First-principles data

crystal & symmetry & system & functional & remark & result \\
\hline
wurtzite gallium(III) nitride & P6$_3$mc & Be–Mg defect pair (Be$_{\mathrm{Ga}}$–Mg$_{\mathrm{Ga}}$), net spin moment: 0 μB for charge 0, 1 μB for charge -1 & DD-r²SCAN & one charge is never the lowest (negative U); the spin is unsure; one vibration describes it poorly; from an extrapolated curve; such values missed their lab check & HR factor, q = 0, starting at the q = -1 geometry 12 \\
AuAl$_2$ (purple gold) & Fm$\bar{3}$m & unsupported (110) film with a thickness of 1.49 nm, made, 7-layer slab & PBEsol + non-self-consistent spin-orbit coupling on rescaled r²SCAN geometries & - & g(E$_F$), electronic density of states per atom at the Fermi level 0.348 states/(eV atom) \\
amorphous ternary oxide containing indium and zinc in a mole ratio of 1 to 1 & - & O atom (bonded to 2 In and 2 Zn; 3.97 Å from the defect) at interstitial H (charge +1; as a hydroxyl; nearest metals In at 2.6 Å, In at 2.7 Å, In at 2.8 Å, Zn at 3.0 Å and In at 3.1 Å) & r²SCAN & such values missed their lab check; a learned potential made the glass & ¹⁷O quadrupole coupling C_Q (eQV_zz/h) 3.14 MHz; EFG asymmetry parameter η 0.59 \\
SiH3Cl adsorbed on Ni/Si-terminated NiSi(111) precovered with 1.9 (Cp) per nm² & - & 1.54 nm² cell & rev-vdW-DF2 & this method missed its lab check on clean surfaces; an adsorbed state may be short-lived; the clean surface's cell may differ in width; it binds differently on the clean surface & adsorption energy relative to that on the clean surface (positive = destabilized) -0.17 eV \\
Zn(C$_2$H$_4$)(C$_2$H$_5$) + OH abstraction channel of the gas-phase O + Zn(C$_2$H$_5$)$_2$ reaction & - & - & PBE0-D3(BJ)//ωB97X-D3(BJ) & the same calculation in ωB97M-V missed its lab check on activation energies; the saddle lies below the separated products & 298 K activation enthalpy for the triplet channel measured from the separated-reactant asymptote -113.7 kJ mol⁻¹ \\
Cr on 1L 1T-PtS$_2$ (one adsorbed atom) & - & - & rev-vdW-DF2 & the same calculation in r2SCAN+rVV10 missed its lab check on barriers; a closer site of lower spin may have been missed & E$_a$ for hopping along the fast-diffusion direction 0.219 eV \\
CoF$_2$(ads) → CoF(ads) + F(ads) on CoSi$_2$(110) with mixed Co/Si termination & - & - & harmonic transition-state theory on r²SCAN+rVV10//rev-vdW-DF2 & the same calculation in rev-vdW-DF2 missed its lab check on barriers & log10(k$_1$/s⁻¹), forward step, T = 200 °C 9.0; log10(k$_1$/s⁻¹), forward step, T = 300 °C 9.9; log10(k$_1$/s⁻¹), forward step, T = 400 °C 10.4; log10(k$_{rev}$/s⁻¹) at 300 °C, per site at unit coverages -1.0 \\
amorphous ternary oxide containing gallium and zinc in a mole ratio of 1 to 5 & - & O atom (bonded to 4 Zn at 1.93 to 2.10 Å), undefected host, quenched structure no. 3 & r²SCAN with semicore states & such values missed their lab check; a learned potential made the glass & ¹⁷O quadrupole coupling C_Q (eQV_zz/h) -2.28 MHz \\